Computed values

Crystal; Space group; System; Method; Result
TiTa₃C₄; Pmmm; substitutional niobium impurity at the tantalum site (site 2 of 2), 1 of 12 replaced; DFT-PBE; "lattice parameter a 3.143 Å; lattice parameter b 4.443 Å; lattice parameter c 6.285 Å; mean dopant–neighbour distance over the 6 closest atoms 2.246 Å; relative variation of the volume per atom 0.026 %"
Mg₂HgZnO₄(010); Amm2; 15.9 Å thick; DFT-r2SCAN; surface energy per unit area 0.78 J/m²
HfTiCSi; Pmn21; (100) surface, 4.6 Å film; DFT-PBE; work function φ 3.44 eV
Ge₂Si₂C; R3m; -; GFN1-xTB (tight binding); "elastic stiffness constant C33 186.3 GPa; elastic stiffness constant C44 34.25 GPa"